crystal, symmetry, system, theory, remark, result
epsilon-HFeO2(100) surface, "Pmn21, no. 31", film thickness 8.3 Å, PBEsol, doubtful: the cell isn't fully relaxed, workfunction 5.50 eV
LiAs, P21/c, -, HSE06, -, calculated largest energy gap near the Fermi level 0.932 eV; calculated HOMO-LUMO energy gap ΔEHL 0.932 eV
Pt3Al2(10-10) surface, "P63/mmc, no. 194", film thickness 9.3 Å, PET-OMat-S (machine-learned potential), -, surface formation energy 1.47 J m⁻²
delta-WN, -, -, PBEsol, -, electronic density of states near the Fermi level (within about 0.4 eV) 0.509 states/eV per atom
Ta3In, "Pm-3n, no. 223", -, vdW-DF3-opt2, -, electronic density of states near the Fermi level (within about 0.4 eV) 1.219 states/eV per atom
rhombohedral BaBiO3, -, "Sr atom occupying a Bi lattice site (site 2 of 2), 1/8 substitution", r2SCAN, -, substitution energy E_sub -3.27 eV
InAlSe2(100) surface, "P-1, no. 2", film thickness 9.9 Å, HISS, -, calculated min. direct gap 2.233 eV
Nb4VRu, Cmmm, -, r2SCAN, -, calculated energy gap 0.00 eV
BaFeNiP2, "Imm2, no. 44", "Eu atom occupying a Ba lattice site, 1/6 substitution", r2SCAN, -, substitution energy E_sub 0.15 eV
TiNiCuAl, -, "(110) film, ca. 8 Å thick, outermost aluminum exchanged for platinum", HSE06, -, workfunction 4.70 eV
ZrNb3C4, "R-3m, no. 166", "neutral Zr vacancy defect, cell size N_atoms = 32", r2SCAN, -, "avg. 1NN radial relaxation around the defect (+ outward, − inward) 0.064 Å; largest displacement magnitude among host-lattice atoms 0.071 Å"
Fe4Pd4Ni(001) surface, "I4/mmm, no. 139", film thickness 7.2 Å, r2SCAN, -, surface formation energy 1.96 J m⁻²
IrF4, "Fdd2, no. 43", -, PBEsol, -, cell volume per atom 13.1 A^3/atom
Sc8P3S4O, "R-3m, no. 166", -, PBEsol, -, electronic density of states near the Fermi level (within about 0.4 eV) 0.389 states/eV per atom
Cs2GeF2Cl4, "I4/mmm, no. 139", "Al atom occupying a Ge lattice site, 1/4 substitution", r2SCAN, -, substitution energy E_sub -1.77 eV
Mg6IrZn, "I4/mmm, no. 139", "Cd atom occupying a Zn lattice site, 1/9 substitution", PBEsol, -, substitution energy E_sub 0.07 eV
Zr2WTiTe8, "C2/m, no. 12", "sheet, 1 ML", MS-B86bl, doubtful: it includes the strain energy of another functional's geometry, formation enthalpy -0.58 eV atom⁻¹
Zr5Se4(001) surface, "I4/m, no. 87", film thickness 5.4 Å, r2SCAN, -, surface formation energy 1.18 J m⁻²
TeS2, C2, "sheet, 4 layers", sX-LDA, -, calculated energy gap 1.89 eV
NbCr6Sn3Ge3, "P3m1, no. 156", -, PBEsol, -, cell volume per atom 14.9 A^3/atom
TaPt2(010) surface, "Immm, no. 71", film thickness 9.8 Å, vdW-DF-cx, -, calculated energy gap 0.00 eV
NaICl2, R-3m, "Te substituting for I, 1 in 7", MACE-MPA-0 (machine-learned potential), doubtful: it relaxed to a cell whose proportions differ from the given one's by over 8%, substitution energy E_sub 1.08 eV
CrNi7, "Fm-3m, no. 225", -, BEEF-vdW, -, electronic density of states near the Fermi level (within about 0.4 eV) 1.520 states/eV per atom; degree of spin polarisation around EF -10.85 %; largest local spin magnetic moment μ_spin 2.131 μ_B
Hf3N2O3, "Cmc21, no. 36", "C atom occupying a N lattice site (3-fold site), 1/8 substitution", r2SCAN, doubtful, substitution energy E_sub 4.56 eV